- ScYSi$_2$O$_7$ (C2), neutral Li interstitial defect (Li$_\text{i}$), 33-atom supercell: DFT-r2SCAN largest shift of a host atom 0.355 Å
- IrSn$_4$ (110) surface (Ccce), film 8.5 angstroms in thickness: RPBE (remark: doubtful) density of states within about 0.2 eV of the Fermi level 0.477 states/eV per atom